Calculated properties

When a surface Ir atom (bonded to O and 9 Ir, and to N of the adsorbate; 1.0 Å below the adsorbate-free surface's top heavy atom) beside intact adsorbed NH2 on (111) surface of iridium with 25% of its fcc hollows occupied by oxygen in a 2×2 superstructure (adsorption density 0.98 nm⁻²) is calculated with r²SCAN+rVV10, the bond length Ir-O is 2.05 Å, the shortest bond length Ir-Ir is 2.63 Å, the longest bond length Ir-Ir is 2.93 Å and the bond length Ir-N (to the adsorbate) is 2.11 Å.